α-cristobalite SiO2(101) with 4.9 single silanols per nm², C atom (in C10H10O3Sc; bonded to H and 2 C; C-C 1.35 to 1.49 Å) of the adsorbed product of the step O-Sc(C5H5)2* + O3 → O-Sc(C5H5)(C5H5O3)* (earlier: ScCp3 binds at O-H and loses Cp as CpH), coverage 0.61 per nm²; r2SCAN ΔSCF on r2SCAN+rVV10 geometries (remark: not checked against measurements; the product may have lower forms); core-level C 1s binding-energy shift (relative to C bonded to H, 2 C and Sc in gaseous ScCp3): -0.51 eV; initial-state part of the C 1s shift (relative to C bonded to H, 2 C and Sc in gaseous ScCp3): 0.04 eV; final-state (screening) part of the C 1s shift (relative to C bonded to H, 2 C and Sc in gaseous ScCp3): -0.55 eV
hydroxylated m-HfO2(-111) termination (per nm²: 2.3 terminal OH, 2.3 μ-OH, 2.3 H2O), C atom (in C4H10AlO; bonded to 3 H and C; one of 2 alike) of the adsorbed product of the step O-H* + AlMe2(OiPr) → O-AlMe(OiPr)* + CH4, adsorption density 0.76 nm⁻²; PBEsol ΔSCF on r2SCAN+rVV10 geometries (remark: not checked against measurements; the product may have lower forms); core-level C 1s binding-energy shift (relative to C bonded to 3 H and C in gaseous AlMe2(OiPr)): -0.70 eV